First-principles data

* GaN (wurtzite), Lu content 33.3% of cation sites, (0001) thin film under +3% biaxial strain, one quasirandom Ga32Lu16N48 supercell: DFT-LDA (remark: not checked against measurements) electromechanical coupling coefficient k_t² 21.2 %
* Al0.83Sc0.17N (wurtzite), Ga content 33.3% of cation sites, cell and ions relaxed to zero stress, single Al24Ga16Sc8N48 SQS cell: DFT (PBEsol) (remark: the same calculation in r2SCAN+rVV10 missed its lab check) electromechanical coupling coefficient k_t² 7.9 %
* GaN (wurtzite), La content 16.7% of cation sites, (0001) thin film under +2% biaxial strain, one quasirandom Ga40La8N48 supercell: DFT-LDA (remark: not checked against measurements) electromechanical coupling coefficient k_t² 4.3 %
* ZnO (wurtzite), Ca content 8.33% of cation sites, (0001) thin film under 0% biaxial strain, one quasirandom Zn44Ca4O48 supercell: DFT (PBEsol) (remark: not checked against measurements) electromechanical coupling coefficient k_t² 9.9 %